G0W0 from r2SCAN, with spin-orbit coupling where it matters, averaged at 300 K, over all directions run on cubic ZrBaO3 (Pm-3m) finished: G₀W₀ mean hole effective mass mh* = 1.96 m0
DFT (r2SCAN) run on chalcopyrite MgGeP2, temperature: 300 finished: κL,c(300 K) from DFT (r2SCAN) + phonon BTE = 25.80 W/m-K, lattice thermal conductivity enhancement on isotopic purification at 300 K (r2SCAN) = 5.6 %
r2SCAN+rVV10 with the gap of HSE06, with independent particles run on CuAsSe2 (Pnma) finished: maximum principal index of refraction at λ = 1550 nm = 4.85
DFT (r2SCAN) run on Mn3Ta2O8 (I41/a) finished: bulk modulus K = 141 GPa
r2SCAN+rVV10 run on GaKS2 (C2/c), (11-1) slab finished: E_surf = 0.52 J/m2
DFT (r2SCAN) run on Lu2MoO6 (C2/c) finished: G = 58 GPa, Young's modulus E = 152 GPa
r2SCAN+rVV10 run on In2Te3S2 (C2/m) finished: density = 5.29 g/cc, energy relative to the most stable decomposition products = 51 meV per atom, E_coh = 3.13 eV/atom
r2SCAN+rVV10 run on ordered In0.25Ga0.75S (Pnma), (101) slab finished: valence band maximum below the vacuum level = 4.54 eV